Simulation summary

Calculations on 4H-SiC (000-1) covered by Mo with r2SCAN with HSE06 band edges (remark: this method failed its lab check) yield an n-type SBH of 1.05 eV and a p-type SBH of 2.08 eV. Experiment gives Mo on SiC (4H) a Schottky barrier for electrons of 1.04 eV ((0001) face, as deposited, I-V). Experiment gives Mo on SiC (6H) a Schottky barrier for holes of 1.6 eV (300 K, p-type, I-V).